Computed values

RuTe2(100)/SnO2(110) was studied in r2SCAN+rVV10 with HSE06 band edges, where its valence band offset (RuTe2 relative to SnO2) equals 1.72 eV and its conduction band offset (RuTe2 relative to SnO2) equals -0.435 eV. ScOBr on GeS was studied in HSE06 with r2SCAN's spin-orbit shift, where its calculated band gap of GeS equals 2.38 eV and its calculated band gap of ScOBr equals 4.83 eV.